Simulation summary

Crystal; Case; Method; Remark; Result
amorphous-phase InGaZnO4; "O atom (neighbours Ga at 1.90 Å (which has 5 O), In at 2.09 Å (6 O), In at 2.10 Å (5 O); 2.55 Å from the defect) at an O vacancy (charge +2; the missing O was bonded to 2 In and 1 Zn; nearest metals Zn at 2.1 Å, In at 2.2 Å, In at 2.4 Å, Ga at 3.1 Å and Ga at 3.4 Å)"; HSE06 ΔSCF on r2SCAN geometries; "not checked against measurements; a learned potential made the glass; without the cell's charged background, about 0.2 eV higher per unit of positive charge"; core-level O 1s binding-energy shift (relative to its element's mean in the defect-free film) -0.10 eV
amorphous SiO2 with 4.1 Si-CH3 groups/nm²; "O atom (in C11H20O2; bonded to C, and to Si of the surface; accepting an H bond from O) of reacted 2,2,6,6-tetramethyl-3,5-heptanedione (enol) (turned into C12H23O2 (with CH3 from the slab, on Si)), coverage 0.34 per nm²"; r2SCAN ΔSCF on r2SCAN+rVV10 geometries; "not checked against measurements; one small patch, and a learned potential made the glass; other products may be lower"; "core-level O 1s binding-energy shift (relative to O bonded to C in gaseous Hthd) 0.15 eV; initial-state part of the O 1s shift (relative to O bonded to C in gaseous Hthd) 0.52 eV; final-state (screening) part of the O 1s shift (relative to O bonded to C in gaseous Hthd) -0.37 eV"